Computed values

- Σ7 (321)[-111] symmetric tilt grain boundary in fcc Cu, extension normal to the interface at 0 K, in-plane cell vectors frozen, 50-site bicrystal, minimum width 4.4 Å, interfaces 12 Å apart, 450 eV kinetic energy cutoff, strain relative to the solute-free bicrystal length, tensile stress positive: DFT-PBEsol normal traction at 0% strain -0.2 GPa, normal traction at 3% strain 5.6 GPa, normal traction at 6% strain 10.1 GPa, normal traction at 9% strain 13.7 GPa, normal traction at 12% strain 16.4 GPa, normal traction at 15% strain 17.4 GPa